First-principles data

At the r2SCAN level, KWMo2Te3 in P21/m shows a magnetic moment of 0.0 μB per atom. According to r2SCAN+rVV10, SbNF10 in P4/n has a magnetic moment of 0.0 μB per atom. According to r2SCAN, the (10-11) surface of Mn3N in P6_322 has a surface energy of 1.6 J/m². According to Boltzmann equation in PET-MAD, on a structure that the potential relaxed and DFT didn't, LaSeS in Pnma (temperature: 300) has a share of the lattice thermal conductivity that is tunnelling between modes at 300 K by the Boltzmann equation in a learned potential of 9.40 %, a share of the heat-carrying phonons' scattering that is by four-phonon collisions at 300 K by the Boltzmann equation in a learned potential of 4.6 %, a free path beyond which half of the heat is carried at 300 K by the Boltzmann equation in a learned potential of 14.8 nm, a lattice thermal conductivity along a at 300 K by the Boltzmann equation in a learned potential of 1.97 W/(m K), a lattice thermal conductivity along b at 300 K by the Boltzmann equation in a learned potential of 1.53 W/(m K) and a lattice thermal conductivity along c at 300 K by the Boltzmann equation in a learned potential of 1.98 W/(m K). At the r2SCAN+rVV10 level, PdTl2As2Se5 in C2/c shows a shear modulus of 9 GPa and a Young's modulus of 25 GPa. According to r2SCAN+U, VRh11O18 in P3 has a bulk modulus of 249 GPa. At the r2SCAN level, the (110) surface of CuTaSi in I4/mmm shows a work function of 4.7 eV. According to r2SCAN, C14 VBe2 in P63/mmc has a shear modulus of 135 GPa and a Young's modulus of 314 GPa. At the r2SCAN level, Mg3B4O in R-3m shows a density of 2.89 g/cm³, an energy above competing phases of 30 meV/atom, a cohesive energy of 4.94 eV/atom and a states at Fermi level of 0.18 per eV per atom. At the HSE06, intrinsic part, bands filled at 300 K level, Bi3TlNa2 in P-3m1 shows a spin Hall conductivity in HSE06 of 304 ħ/e S/cm and a spin Hall conductivity in HSE06 with the spin along its own flow of 71 ħ/e S/cm. According to r2SCAN+U, the (110) surface of TiFeBiBaO6 in Pmc2_1 has an ionization energy of 4.6 eV. At the r2SCAN level, MoSi2 in Pnma shows a free path beyond which half of the heat is carried at 300 K by the Boltzmann equation in r2SCAN of 61.4 nm, a share of the heat-carrying phonons' scattering that is by four-phonon collisions at 300 K by the Boltzmann equation in r2SCAN of 2.5 % and a rise in the lattice thermal conductivity in r2SCAN at 300 K with one isotope of each element of 19.4 %.